Computed values

ScZn2SbO6 [R3, #146]
functional: DFT-LDA
heat of formation: -2.2 eV/atom

La2Ti4CoIr3 [Amm2, #38]
functional: GGA-PBEsol
heat of formation: -0.6 eV/atom

LaAuIn2Si [Imm2, #44]
functional: MS1
remark: doubtful: it includes the strain energy of another functional's geometry
heat of formation: -0.4 eV/atom

ZnPd5As [P4/mmm, #123]
functional: PBEsol+SOC
remark: doubtful: it includes the strain energy of another functional's geometry
heat of formation: -0.4 eV/atom

PdAu3N [Pm-3m, #221]
functional: r²SCAN+rVV10
heat of formation: 0.6 eV/atom

Cd2GeSiAsP3 [P1, #1]
functional: r²SCAN
heat of formation: -0.2 eV/atom

Zr3PtGa5 [P-62m]
functional: OFR2
remark: doubtful: it includes the strain energy of another functional's geometry
heat of formation: -0.7 eV/atom

Mg3Zn5S8 [P3m1, #156]
functional: PET-OMat-S (machine-learned potential)
heat of formation: -1.0 eV/atom